{"compound": "amorphous In-Ga-O with In:Ga = 1:2", "system": "Ga atom (bonded to 4 O; to 5 O without the defect; 2.31 Å from the defect) at an O vacancy holding two H (charge 0; as two H on metals; the missing O was bonded to 4 Ga; nearest metals Ga at 1.6 Å, Ga at 2.1 Å, Ga at 2.3 Å, Ga at 2.3 Å and Ga at 3.2 Å)", "method": "r²SCAN", "remark": "not checked against measurements; a learned potential made the glass; with the core hole its sign may differ", "initial-state contribution to the Ga 1s binding energy shift from the average over Ga atoms in the defect-free film [eV]": -0.06, "initial-state Ga 1s core-level shift (CLS) from the same atom's binding energy in the pristine structure [eV]": 0.23}